According to SOGGA11-X, BaSrHfSe4 (Pm) (remark: doubtful: it includes the strain energy of another functional's geometry) has a mixing energy relative to Ba2HfSe4 and Sr2HfSe4 in the P21/m structure of 13.78 meV atom⁻¹.